Calculated properties

| compound | symmetry | case | functional | remark | me* [m_e] | experiment |
|---|---|---|---|---|---|---|
| CsSrP | P4/nmm | - | r²SCAN | - | 0.28 | - |
| rhombohedral Cd₅Be₃Se₆Te₂ | R3m | - | r²SCAN | - | 0.13 | - |
| cubic Pb₂ZnWO₆ | Fm3̄m | - | GGA-PBEsol | - | 1.37 | - |
| triclinic C₁₈H₁₀Cl₂O₂S₂ | P1̄ | -3.6% [100] uniaxial strain | TASK | doubtful | 8.47 | - |
| monoclinic C₁₀H₁₀Br₄N₂Zn | P2₁/c | cell parameters taken from C₁₀H₁₀Cl₄N₂Zn | r²SCAN+D3(BJ)-ATM | - | 3.48 | - |
| CsBrF6 | R-3m | -1.5% uniaxial strain along [0001] | GGA-PBEsol | doubtful | 2.08 | - |
| wurtzite AlAs | P63mc | -2% uniaxial strain along [0001] | PBEsol+D3 | doubtful | 0.18 | unstrained AlAs (zinc blende, F-43m): electron mass 0.71 m_e (density-of-states) |
| ZrTi3O8 | Pm | -1.2% uniaxial strain along [010] | WC | - | 3.93 | - |
| orthorhombic C₂N₂S₃ | Pnma | at 2 GPa | HSE12s | - | 0.78 | - |
| monoclinic LuInCl₂Br₄ | C2 | - | optB88-vdW | - | 0.78 | - |
| monoclinic C₅H₄N₂O₂ | P2₁/m | at 2 GPa | HSE06+D3(BJ) | - | 2.44 | - |
| ZnSiO3 | Pnma | - | WC | - | 0.33 | - |
| monoclinic ordered Sn₀.₅Ge₀.₅Si₂N₄ | Pm | +0.5% [100] uniaxial strain | mBJ | - | 0.50 | - |
| monoclinic C₂H₆Hg | P2₁/c | - | HSE06+D3(BJ) | - | 0.89 | - |
| triclinic ordered BaAu₂SnSe₀.₅S₂.₅Te | P1 | - | vdW-DF | doubtful | 0.59 | - |
| RbHg2GaTe4 | I222 | - | r²SCAN | - | 0.23 | - |
| AgNCO | R3m | on the lattice of NaNCO | HSE | - | 0.68 | - |
| NiWO4 | P2/c | at 4 GPa | r²SCAN | - | 1.00 | - |
| hexagonal WSe₂ | P6̄m2 | at 1.5 GPa | r²SCAN+rVV10 | - | 0.49 | - |
| orthorhombic ordered Cs₂CaCl₂I₀.₅Br₁.₅ | Amm2 | +1% [010] uniaxial strain | r²SCAN | - | 0.38 | - |
| orthorhombic Sr₂Sn | Pnma | - | WC | doubtful: the gap is so narrow that the bands may be inverted | 0.15 | - |
| Hf4ZrS9Se | P3m1 | - | SCAN | - | 0.76 | - |
| monoclinic C₆H₁₈F₂N₂Pd | C2/m | - | r²SCAN+rVV10 | doubtful | 1.97 | - |
| tetragonal Sc₂VAsO₈ | I4̄ | -1% [001] uniaxial strain | TASK | doubtful: the differences between the cells may be largely numerical noise or rounding | 3.39 | - |
| orthorhombic ordered Mg₀.₂Zn₀.₈S₀.₈Se₀.₂ | Imm2 | - | AM05 | - | 0.17 | - |
| tetragonal LiAlSe₂ | I4̄2d | - | LDA | - | 0.39 | - |
| orthorhombic Mg₂MoO₅ | Cmcm | at 5 GPa | GGA-PBEsol | - | 1.29 | - |
| triclinic C₁₈H₁₈Br₂N₂O₂ | P1̄ | at 2 GPa | LDA | doubtful | 2.61 | - |
| KIrS2 | R-3m | - | LMBJ | - | 0.56 | - |
| cubic TiMnRhGe | F4̄3m | - | BEEF-vdW | doubtful: the gap is so narrow that the bands may be inverted | 1.56 | - |
| orthorhombic ordered W₀.₂₅Mo₀.₇₅S₀.₅Te₁.₅ | Imm2 | +0.5% biaxial strain parallel to (010) | MS2 | - | 0.59 | - |
| orthorhombic Al₅Sb₃Te₃ | Pmm2 | - | TASK | doubtful | 0.39 | - |